DFT results

- Ta2Ru3IrAl2 (P4mm), (110) surface, 8.7 Å film: HISS calculated bandgap energy 0.00 eV
- ZrRuCoGa (F-43m), (110) slab, 4.3 Å film: HSE06 calculated bandgap energy 0.00 eV
- KMoPO5Cl (P4/nmm), (100) surface, 12.9 Å film: rMS-RPBEl calculated bandgap energy 1.19 eV
- Zr2NbIn (P4/mmm), (110) slab, 7.5 Å film: HSE12s+SOC calculated bandgap energy 0.00 eV
- BaAu2SnS4 (I222): GW (G0W0@r²SCAN) calculated bandgap energy 2.09 eV
- ZrAu2Ga (Fm-3m), (110) slab, 11.6 Å film: HSE06 calculated bandgap energy 0.00 eV
- BaMgAg (P4/nmm), (100) surface, 11.7 Å film: HSE12s calculated bandgap energy 0.00 eV
- TiPd2In (P63/mmc), (10-10) slab, 3.8 Å film: HSE06 calculated bandgap energy 0.00 eV
- YInGaN3 (P21), (100) slab, 10.6 Å film: HSEsol calculated bandgap energy 2.33 eV
- LaNiRuGe2 (I-4m2), (100) slab, 10.2 Å film: HISS calculated bandgap energy 0.00 eV
- Sr3Pd2Sn3 (C2/m), (010) surface, 7.0 Å film: HSE06 calculated bandgap energy 0.00 eV
- calcium fluoride (Pnma): SCAN calculated bandgap energy 8.30 eV; vs measured: CaF2 (Fm-3m): band gap = 12.5 eV
- TiPd2Au4 (C2/m), (100) slab, 9.0 Å film: HSE06 calculated bandgap energy 0.00 eV
- Ta4CN3 (P-6m2), (11-20) slab, 5.9 Å film: vdW-DF2 calculated bandgap energy 0.00 eV
- Cu2HfS2Se (C2/m), (001) surface, 6.6 Å film: HSE06 calculated bandgap energy 1.53 eV
- Ti2Sn (Cmcm), (001) slab, 4.4 Å film: r²SCAN calculated bandgap energy 0.00 eV